Simulation summary

pristine Cu(100), ordered monolayer of the thiol C4H10S (R-SH → RS* + ½ H2, R = butyl), Γ = 3.94 molecules nm⁻², 1/cell / BEEF-vdW on rev-vdW-DF2 geometries (remark: not checked against measurements) / work function Φ of the uncoated substrate 4.73 eV
gaseous Co(MeCp)H, name: hydrido(methylcyclopentadienyl)cobalt / binary-encounter-Bethe (BEB) theory on Hartree-Fock orbitals with an ωB97M-V threshold (remark: not checked against measurements; its ionization threshold is unsure; Hartree-Fock's electronic state may differ from DFT's) / kiz (Maxwellian, Te = 2 eV) 6.6e-16 m³/s / kiz (Maxwellian, Te = 3 eV) 4.3e-15 m³/s / kiz (Maxwellian, Te = 5 eV) 2.4e-14 m³/s / kiz (Maxwellian, Te = 10 eV) 1.1e-13 m³/s
gaseous NbFCl2, name: dichlorofluoroniobium / ωB97M-V//ωB97X-D3(BJ) / spin degeneracy of the electronic ground state 3
electron-attachment-induced fragmentation of vapor-phase InF2(OH) into InF(OH)⁻ and neutral F / CCSD(T)//ωB97X-D3(BJ) (remark: not checked against measurements) / thermochemical threshold Eth(0 K) 1.68 eV
aqueous cleavage of the Hf-O bond of Hf(OH)3-OZr(OH)3 (a cluster model of doped or mixed HfO2) by F⁻, +3 explicit H₂O, c(etchant) = 1 mol/L, metal first coordinates the entering group, alternative to the most favorable path found / LC-ωPBE-D3(BJ)/SMD//B3LYP-D4 (remark: this method missed its lab check; the metal has fewer neighbors than in many solids, so may react far more easily than its film; the metal may hold too few waters; ωB97M-V's barriers on metals are below measured ones; forms with a further bridge, which can be much lower, were left out) / Gibbs free energy barrier at 25 °C (largest rise from the reactants or any preceding minimum) 59.7 kJ/mol
interstitial oxygen close to the interface of amorphous Al2O3 with the (001) face of In2O3 in the bixbyite structure, interface 2, depth 1.9 Å into a-Al2O3, CN(Al) = 2 and CN(In) = 1 for charge +2, CN(Al) = 4 for charge -2 / r²SCAN (remark: one site in one model; the glass itself may hold the carrier; the defect moves or rebonds away from this site; the same calculation in HSE06 missed its lab check) / 0/-2 ionization level above the VBM of bixbyite In2O3 1.64 eV
Ti(NH)Br2* → Ti(NH)Br* + Br* on N/Ti-terminated TiN(100) / harmonic transition-state theory on rev-vdW-DF2 (remark: this method missed its lab check on barriers) / decadic logarithm of the forward rate coefficient in s⁻¹ at 200 °C 1.6 / decadic logarithm of the forward rate coefficient in s⁻¹ at 300 °C 3.5 / decadic logarithm of the forward rate coefficient in s⁻¹ at 400 °C 4.9 / 300 °C reverse rate constant per site at unit coverages, log10(k/s⁻¹) 10.8
wurtzite GaN (P6_3mc), F-P pair (F_i–P_N), most stable geometry for each charge state / DD-r2SCAN (remark: not checked against measurements) / relaxation volume for q = +3, EF at the VBM 25.7 Å^3 / ΔV_rel (q = +3, EF = EC) 43.8 Å^3 / change in formation energy per unit tensile biaxial strain in the (001) plane for charge state +3 with the Fermi level at the valence band maximum -686 meV/% / strain derivative of the defect formation energy for uniaxial stress along [100] (tensile strain positive), charge state +3, EF at the VBM, minimum over defect orientations -306 meV/% / maximum strain derivative of the defect formation energy over orientations, uniaxial tension along [100], charge state +3, Fermi level at the VBM -191 meV/%
amorphous indium zinc oxide with an atomic In:Zn ratio of 1:1, O atom (bonded to 3 In and 1 Zn at 2.04 to 2.15 Å), non-defective cell, melt-quench realization 1 / r2SCAN with semicore states (remark: such values missed their lab check; a learned potential made the glass) / ¹⁷O quadrupole coupling C_Q (eQV_zz/h) 1.02 MHz
O vacancy in the vicinity of the a-In3GaZn2O8/a-HfO2 interface, 0.8 Å into the amorphous HfO2 from interface 1, total charge +2, reaction: H in the O vacancy + H on a nearby anion → the vacancy + H2 / r²SCAN (remark: one path at one site in one model; not checked against measurements) / backward barrier 1.11 eV
ZrCl4 adsorption complex on clean Pd(111), adsorbed as the whole molecule, 0.95 per square nanometre / r2SCAN+rVV10 (remark: this method missed its lab check) / binding energy to the surface (negative if bound) -2.39 eV
gas-phase dissociation BH(OiPr) → BH + OiPr / CCSD(T)//ωB97X-D3(BJ) (remark: not checked against measurements) / bond dissociation energy at 0 K 5.08 eV
substrate-free ZrO2 film 5 cation layers thick, cut parallel to the (101) plane of the tetragonal P42/nmc crystal, Miller indices refer to a 3.6 × 3.6 × 5.2 Å cell, 1 O per 45 Å² cell on each surface replaced by 2 F each / r2SCAN+rVV10 (remark: not checked against measurements) / mean cation–O bond length for 4-coordinate O at the surface 2.22 Å / average Bader charge of surface O_4c -1.34 e
thermal ALD of Al3Sc on Al/Sc-terminated Al3Sc(111) from Sc(N(CH3)2)3, then AlCl3, then H2, doses: 10 Pa for 2 s then 100 Pa for 10 s then 100 Pa for 10 s, with 5 s purges / a mean-field microkinetic model on rev-vdW-DF2 (worse than guessing on published processes) (remark: this model missed its lab check; growth from the precursor alone may be false; the model has no sink for the precursor's carbon, so any that stays limits growth; saturation is unsure, as dense layers rebuild the surface; no growth of Al3Sc, with solid C favoured; that may be false, as this functional puts deposition too far uphill; not yet steady) / net GPC (Al, 200 °C) -0.043 atoms/nm² / net GPC (Sc, 200 °C) -0.014 atoms/nm²
a shorted capacitor of polar (Pca21) ZrO2 (001) between Zr-ended ZrN(111) electrodes, 8 cation planes thick, rock-salt ZrN strained to fit the film, abrupt single-domain model, polarization counted from cubic fluorite, at the interface that the polarization points toward / r2SCAN+rVV10 (remark: not checked against measurements; the electrode is strained by up to 6.2%; the film reconstructed here) / interfacial separation (outermost film cations to first electrode plane) 2.77 Å / out-of-plane buckling of the electrode's atomic layer adjacent to the film 0.21 Å / areal charge density σ of the nearer electrode half from Bader analysis 5.48 e/nm² / ⟨q_Bader⟩ of the film's outermost O atoms -1.41 e / maximum vertical offset Δz of the film's O from its outermost cations (positive toward the electrode) 1.46 Å
the gas-phase protolysis SiHCl3 + CH3OH → SiHCl2OCH3 + HCl / CCSD(T)//ωB97X-D3(BJ) / ΔrH(298 K) -29.8 kJ/mol
a shorted capacitor of polar (Pca21) Hf0.5Zr0.5O2 (111) between Ru(0001) electrodes, 6 cation planes thick, ordered alloy, hcp Ru strained to fit the film, abrupt single-domain model, polarization counted from cubic fluorite, polarized from bottom to top, with one added H atom just above cation plane 4 from the bottom (by its place in the cubic fluorite), one per 45 Å², neutral cell / PBEsol on r2SCAN+rVV10 geometries (remark: not checked against measurements) / formation energy of the added H (relative to H2 at 0 K, uncorrected) 0.57 eV
H2O adsorbed on Cl-terminated Si(111), with one Cl on each top Si atom, adsorbed as the whole molecule, 0.87 per square nanometre / ωB97M-V//r2SCAN+rVV10 (remark: not checked against measurements) / binding energy to the surface (negative if bound) -0.13 eV
alpha-quartz SiO2 (P3_221), F-B pair (F_O–B_Si), spin-1/2 center with charge -1 and roughly C1 symmetry / HSE (remark: this charge is never the stable one) / combined contribution of all boron atoms to the net spin magnetisation 0.01 electrons / combined contribution of all fluorine atoms to the net spin magnetisation 0.11 electrons / combined contribution of all oxygen atoms to the net spin magnetisation 0.24 electrons / combined contribution of all silicon atoms to the net spin magnetisation 0.65 electrons
amorphous In-Ga-Zn oxide (In:Ga:Zn = 10:1:1), O atom (bonded to 3 In and 1 Zn; 3.28 Å from the defect) at interstitial H (charge +1; as a hydroxyl; nearest metals In at 2.5 Å, In at 2.6 Å, In at 2.7 Å, In at 2.9 Å and In at 3.1 Å) / r²SCAN (remark: not checked against measurements; a learned potential made the glass; includes a lasting rearrangement of the glass; without the cell's charged background, about 0.2 eV higher per unit of positive charge; with the core hole its sign may differ) / initial-state O 1s core-level shift (CLS) from the mean O binding energy in the defect-free film -0.05 eV / initial-state O 1s core-level binding energy shift relative to the same atom in the defect-free structure 0.05 eV
the reaction Mo(C6H6)* → Mo* + C6H6* on Mo(111) / harmonic transition-state theory on r2SCAN+rVV10//rev-vdW-DF2 (remark: the same calculation in rev-vdW-DF2 missed its lab check on barriers; the saddle has no imaginary mode on a rigid slab; an earlier saddle may be higher) / decadic logarithm of the forward rate coefficient in s⁻¹ at 200 °C 3.6 / decadic logarithm of the forward rate coefficient in s⁻¹ at 300 °C 5.1 / decadic logarithm of the forward rate coefficient in s⁻¹ at 400 °C 6.2 / 300 °C reverse rate constant per site at unit coverages, log10(k/s⁻¹) 8.5
Ru (P6_3/mmc), H atoms randomly occupying interstitial sites, c = 12.0/100 per lattice site / GGA-PBEsol / d_min(H–H) 2.17 Å / closest H···Ru contact 1.88 Å / d_min(Ru–Ru) 2.57 Å
Ge(100)-(2×1)-H phase with all dimers doubly occupied as H–Ge–Ge–H, band of the antisymmetric deformation of CH3 bonded to N (the lower in wavenumber of 2 such; 3 modes per cell) at the reacting site after the step Ge-H* + Hf(NEtMe)4 → Ge-Hf(NEtMe)3* + HNEtMe, simulation cell of 1.3 nm² / GGA-PBEsol (remark: not checked against measurements; the product may have lower forms; rough, from few k-points) / infrared intensity per cell, sum of the two in-plane polarizations 80 km/mol
rutile GeO2, O vacancy (V_O), charge +1, spin 1/2, about C2v symmetry, nucleus: Ge with 6 O at 1.87 to 1.95 Å, 3.41 Å from the atom with the most spin / r2SCAN on HSE06 geometries (remark: this charge is never the stable one) / ⁷³Ge NQCC (eQV_zz/h) 16.9 MHz / Voronoi spin population of the atom 0.019 electrons
polar orthorhombic (Pca21) ZrO2 with In on 3.12% of the cation sites and Nb on 3.12% of the cation sites, stress-free, one quasi-random Zr30InNbO64 cell / r2SCAN+rVV10 / tr(ε^S)/3 (static, relative) 25.4 / static dielectric constant for E ∥ a (long axis), clamped cell 21.7 / static relative permittivity εr along the b axis at constant strain 27.3 / low-frequency dielectric constant along [001], the polar axis, at constant strain 27.1
Si substituting for W at the (211) twin boundary in C11b WSi2, most stable site, one antisite atom per 0.85 nm² / r²SCAN / shortest Si-Si bond length at the antisite atom 2.32 Å / nearest-neighbour Si-W distance of the antisite atom 2.78 Å / Bader charge of the Si antisite 0.04 e / volume of the Voronoi cell centered on the antisite Si atom 15.4 Å^3
ferroelectric LiNbO3 (R3c), P on Li's site, with the pure elements as reservoirs / HSE (remark: not checked against measurements) / defect formation energy at mid-gap -0.46 eV / favored charge state for the Fermi level at the gap center 4 e / defect formation energy at the valence band maximum (q = +4) -10.92 eV / defect formation energy at the valence band maximum (q = +2) -3.54 eV / defect formation energy at the valence band maximum (q = +1) 0.90 eV / defect formation energy at the valence band maximum (q = 0) 5.82 eV
a free-standing (001) film of 2 cation layers cut from tetragonal (P42/nmc) Hf0.5Zr0.5O2, indexed on a 3.6 × 3.6 × 5.2 Å cell, Hf and Zr in alternate planes, with 2 H2O taken up on each face per 26 Å² cell / one-shot HSE06 on r2SCAN+rVV10 orbitals and geometries (remark: the same calculation in r2SCAN+rVV10 missed its lab check; the film left that phase as it relaxed, and what it became depends on the search; the bare film was held to its symmetry) / ΔE per adsorbed H2O with respect to the clean film (negative when adsorption is favored) -1.000 eV
cyclo[C(CH3)(SiI2)CHCHCHCH] adsorbed on Sc/Si-terminated ScSi(010) (axes c < a < b) / rev-vdW-DF2 (remark: a pose with a barely broken bond is lower; some starts fell apart, so it may be short-lived) / minimum bond length from adsorbed-species iodine to surface scandium 2.93 Å / minimum bond length from adsorbed-species carbon to surface scandium 2.78 Å / longest C-C bond length in the adsorbate 1.54 Å / d(C–Si) in the adsorbate 2.03 Å / longest intra-adsorbate Si-I bond length 2.78 Å
r-TiO2 (rutile phase), (001) layer strained 25% of the way to a lattice match with RhO2, symmetry P42/mnm, ideal rutile parent-cell axes, a ≤ b / r2SCAN+rVV10 (remark: this method missed its lab check; r2SCAN+rVV10 missed a lab check of how strain shifts anatase's soft mode; undoped rutile TiO2 comes out much too soft) / soft-mode wavenumber along a 125 1/cm / soft-mode frequency along the b axis 125 1/cm / frequency of the soft mode polarized along c 118 1/cm / fraction of the a-axis ionic permittivity due to the soft mode 0.98 / soft-mode fraction of the ionic dielectric constant along b 0.98 / ratio of the soft-mode dielectric strength to the ionic permittivity along c 1
decomposition of adsorbed cyclo[CH(CH2CH3)CH2CH2CH2CH2] to adsorbed cyclo[C(CH2CH3)CH2CH2CH2CH2] and adsorbed H on Si-terminated IrSi(011) (cell axes b < a < c) / harmonic transition-state theory on optB88-vdW//rev-vdW-DF2 (remark: the same calculation in rev-vdW-DF2 missed its lab check on barriers) / decadic logarithm of the forward rate coefficient in s⁻¹ at 200 °C -0.6 / decadic logarithm of the forward rate coefficient in s⁻¹ at 300 °C 1.6 / decadic logarithm of the forward rate coefficient in s⁻¹ at 400 °C 3.2 / 300 °C reverse rate constant per site at unit coverages, log10(k/s⁻¹) -0.3 / log10 of the reactive sticking coefficient at 300 °C -8.5
Pca2_1 HfO2 (011) slab in vacuum (8 cation layers), polar axis: c, adsorbate: O as peroxide, atoms added per face per cell: 1, cell area: 37 Å² / r2SCAN on r2SCAN+rVV10 geometries (remark: not checked against measurements; includes the effect of the field from its faces' net charge; it may have no barrier to the lower form; rough, as the bare film leaves this phase; only metastable) / adsorption energy per O atom as peroxide, relative to the bare film and O2 (negative if favorable) 1.005 eV